First-principles data

Calculations on GaAlSb2 (R3m) with DFT-LDA yield a Debye temperature (elastic) of 279.6 K. Calculations on LiAg3O2 (Ibam) (+2.25% biaxial strain in the (001) plane) with DFT (PBEsol) yield a total energy per atom referenced to zero strain of 5.153 meV per atom and a ⟨σ_∥⟩ (tension positive) of 2.856 GPa.